First-principles data

Task: estimate the r²SCAN result for silver tantalate in C2/m, #12.
Answer: theoretical band gap 2.09 eV

Task: estimate the DD-RSH-CAM result for Na$_6$PO$_5$Br in F$\bar{4}$3m, #216.
Answer: theoretical band gap 6.26 eV